Computed values

1. NdRu2Ge2 (I4/mmm): DFT-r2SCAN unscreened intraband plasma energy 4.44 eV, lowest bare plasma energy over all polarisations 3.68 eV, lowest plasmon energy 15.18 eV, solar absorptivity of the opaque material 50 %, visible transmittance T$_{vis}$ at a film thickness of 10 nm 30 %, hyperbolic bandwidth 0.00 eV
2. CaGa2O4 (P21/c): DFT-r2SCAN average Bader volume of Ca 12.5 Å³, average Bader volume of Ga 8.8 Å³, average Bader volume of O 15.6 Å³
3. MgMn$_{3}$C (P4mm): DFT-r2SCAN DOS at E$_{F}$ 0.34 per eV per atom
4. Ag$_{3}$ZnAl$_{2}$ (Pmmn): DFT-r2SCAN Ag-4d N(E$_{F}$) per eV per Ag atom 0.045, Zn-3d N(E$_{F}$) per eV per Zn atom 0.009, Al-3p N(E$_{F}$) per eV per Al atom 0.32
5. La$_{2}$CoRuO$_{8}$ (P$\bar{1}$): r2SCAN+U electric field gradient V$_{zz}$ at La -13.5 ×10²¹ V/m², La-site field-gradient asymmetry parameter 0.16, magnitude of C$_{Q}$(La) 67.4 MHz, highest-frequency La NQR line 14.4 MHz, electric field gradient V$_{zz}$ at Co 7.68 ×10²¹ V/m², Co-site field-gradient asymmetry parameter 0.87
6. Sc$_{4}$IrAu$_{2}$Zn (R$\bar{3}$m): DFT-r2SCAN worst-axis ρ$_{0λ}$ 15.2 ×10⁻¹⁶ Ω m²
7. HoIrSi (Pnma): DFT-r2SCAN d$_{NN}$(Ir–Si) 2.46 Å, d$_{NN}$(Ho–Si) 2.92 Å
8. Hg$_{2}$Ta$_{2}$O$_{7}$ (Fd$\bar{3}$m): DFT-r2SCAN E_above_hull 0.0 meV per atom, cohesive energy E$_{c}$ 5.49 eV per atom, density ρ 10.09 g/cm^3, ΔE$_{f}$ with SOC -2.142 eV per atom